Crystal  Case  Functional  Remark  Result
In-Zn-O in the amorphous phase (In:Zn at. ratio 5:1)  In atom (bonded to 6 O; to 5 O without the defect; 3.12 Å from the defect) at interstitial H (charge -1; as a hydroxyl; nearest metals Zn at 2.4 Å, Zn at 2.4 Å, Zn at 2.5 Å, In at 2.5 Å and In at 3.1 Å)  r²SCAN  such values missed their lab check, which had only other elements; a learned potential made the glass; metals trap two of the electrons, and in HSE06 such forms are almost never as stable as charge +1; includes a lasting rearrangement of the glass  C_Q (e²qQ/h) of ¹¹⁵In -278 MHz; asymmetry parameter η of the electric field gradient tensor 0.73
non-crystalline In$_2$O$_3$  In atom (with a share of the trapped electrons; neighbours O at 2.10, 2.18 and 2.26 Å; nearest metal In at 2.85 Å; 2.63 Å from the defect) at interstitial H (charge -1; as a hydroxyl; nearest metals In at 2.6 Å, In at 2.7 Å, In at 2.8 Å, In at 3.5 Å and In at 3.6 Å)  r²SCAN  such values missed their lab check, which had only other elements; a learned potential made the glass; the structure isn't a minimum in HSE06; it may ionize in a larger cell; metals trap two of the electrons, and in HSE06 such forms are almost never as stable as charge +1; includes a lasting rearrangement of the glass  C_Q (e²qQ/h) of ¹¹⁵In -291 MHz; asymmetry parameter η of the electric field gradient tensor 0.86
amorphous In-Ga-Zn oxide (In:Ga:Zn = 5:1:6)  In atom (bonded to 6 O; 3.68 Å from the defect) at an O vacancy holding two H (charge +2; as one H on metal and a hydroxyl; the missing O was bonded to 1 In and 2 Zn; nearest metals Zn at 1.9 Å, Zn at 2.0 Å, In at 2.2 Å, Zn at 2.7 Å and Zn at 3.1 Å)  HSE06 on r2SCAN geometries  such values missed their lab check, which had only other elements; a learned potential made the glass  C_Q (e²qQ/h) of ¹¹⁵In -81 MHz
In-Ga-O in the amorphous phase (In:Ga at. ratio 1:1)  In atom (bonded to 6 O at 2.03 to 2.23 Å), defect-free, quenched sample 7  r2SCAN with semicore states  such values missed their lab check, which had only other elements; a learned potential made the glass; the sign means little, as η is near 1  C_Q (e²qQ/h) of ¹¹⁵In 117 MHz